Simulation summary

| Crystal | System | Functional | Remark | Lower limit of log10 of the uptake rate on Ru(0001) over that on SiOCH (150 °C) | Lower limit of log10 of the uptake rate on Ru(0001) over that on SiOCH (250 °C) | Lower limit of log10 of the uptake rate on Ru(0001) over that on SiOCH (350 °C) | Upper limit of log10 of the uptake rate on Ru(0001) over that on SiOCH (150 °C) | Upper limit of log10 of the uptake rate on Ru(0001) over that on SiOCH (250 °C) | Upper limit of log10 of the uptake rate on Ru(0001) over that on SiOCH (350 °C) |
|---|---|---|---|---|---|---|---|---|---|
| bare Ru(0001) versus methylated amorphous SiO<sub>2</sub> (a model of SiOCH), with 2.8 Si-CH<sub>3</sub> and 1.4 OH per nm² | initial uptake of (1-ethyl-1,4-cyclohexadiene)(ethylbenzene)ruthenium after the inhibitor aniline (100 Pa; a full layer wherever it stays), precursor at 10 Pa | transition-state theory on rev-vdW-DF2//r2SCAN+rVV10 (no better than guessing on published processes) | this method missed its lab check on sticking probabilities; first steps on ideal surfaces, not a film's selectivity; one patch of a glass that a learned potential made; the limits are for a further step that takes 1 s or no time; the slab may have a lower form; this approach missed its lab check on selectivity; uptake on Ru(0001) is rough; uptake on SiOCH is rough | 0.4 | 0.7 | 1.0 | 2.9 | 5.4 | 6.3 |